Task: estimate the r2SCAN+rVV10 result for the reaction [C6H6N]* + Hf(MeCp)2Me(OMe) → Me* + [C6H6N]Hf(MeCp)2(OMe) (Hf(MeCp)2Me(OMe) = methoxo(methyl)bis(methylcyclopentadienyl)hafnium) at a full inhibitor layer of aniline (bound by aniline + OH* → C6H6N* + H2O; 4.2 per nm²), less one molecule per cell, on a-HfO2 (6.7 OH/nm²) (A = 1.19 nm² per cell) (remark: one patch of a glass that a learned potential made).
Answer: transition-state Hf-N distance of the reacting pairs, shorter of the two 2.23 Å, longer active Hf-N distance in the transition state 3.24 Å, transition-state C-Hf distance of the reacting pairs, shorter of the two 2.46 Å and longer active C-Hf distance in the transition state 2.71 Å

Task: estimate the r2SCAN+rVV10 result for the reaction Hf(NMe2)4 → Hf(NMe2)3* + NMe2* (Hf(NMe2)4 = tetrakis(dimethylamido)hafnium) at a full inhibitor layer of acetic acid (bound by AcOH → C2H3O2* + ½ H2; 6.7 per nm²), less one molecule per cell, on clean (111) surface of copper (A = 1.48 nm² per cell) (remark: the inhibitors move aside, over an unknown barrier).
Answer: r‡(Hf–N) for the reacting atoms 2.94 Å, r‡(Hf–Cu) for the reacting atoms 3.02 Å and r‡(N–Cu) for the reacting atoms 2.28 Å

Task: estimate the r2SCAN+rVV10 result for the reaction Hf(NMe2)4 → Hf(NMe2)3* + NMe2* (Hf(NMe2)4 = tetrakis(dimethylamido)hafnium) at a full inhibitor layer of benzenethiol (bound by PhSH → C6H5* + S* + ½ H2; 1.9 per nm²) on clean (0001) surface of ruthenium (A = 1.57 nm² per cell) (remark: an unconfirmed saddle; the inhibitors move aside, over an unknown barrier).
Answer: r‡(Hf–N) for the reacting atoms 2.92 Å, r‡(Hf–Ru) for the reacting atoms 3.43 Å and r‡(N–Ru) for the reacting atoms 2.43 Å

Task: estimate the r2SCAN+rVV10 result for the reaction Hf(NMe2)4 → Hf(NMe2)3* + NMe2* (Hf(NMe2)4 = tetrakis(dimethylamido)hafnium) at a full inhibitor layer of benzotriazole (bound by benzotriazole → C6H5N3*; 2.0 per nm²) on clean (110) surface of tungsten (A = 1.48 nm² per cell).
Answer: r‡(Hf–N) for the reacting atoms 2.61 Å and r‡(N–W) for the reacting atoms 2.60 Å

Q: What does r2SCAN+rVV10 give for the reaction [C6H6N]* + Hf(NMe2)4 → NMe2* + [C6H6N]Hf(NMe2)3 (Hf(NMe2)4 = tetrakis(dimethylamido)hafnium) at a full inhibitor layer of aniline (bound by aniline + OH* → C6H6N* + H2O; 4.3 per nm²), less one molecule per cell, on a-InGaZnO4 (6.9 OH/nm²) (A = 1.16 nm² per cell) (remark: may be too low, as electrons probably enter the slab's coarsely sampled conduction band; one patch of a glass that a learned potential made; the slab has a lower form)?
A: The transition-state Hf-N distance of the reacting pairs, shorter of the two is 2.42 Å, the longer active Hf-N distance in the transition state is 2.60 Å, the transition-state N-Zn distance of the reacting pairs, shorter of the two is 2.05 Å and the longer active N-Zn distance in the transition state is 4.29 Å.

Q: What does r2SCAN+rVV10 give for the reaction Hf(NMe2)4 → Hf(NMe2)3* + NMe2* (Hf(NMe2)4 = tetrakis(dimethylamido)hafnium) at a full inhibitor layer of trimethoxy(propyl)silane (bound by Si(nPr)(OMe)3 → SiC5H13O2* + CH3O*; 1.3 per nm²), less one molecule per cell, on pristine C54-TiSi2(001) (A = 1.57 nm² per cell) (remark: the slab has a lower form)?
A: The r‡(Hf–N) for the reacting atoms is 3.05 Å, the r‡(Hf–Si) for the reacting atoms is 2.59 Å and the r‡(N–Si) for the reacting atoms is 3.47 Å.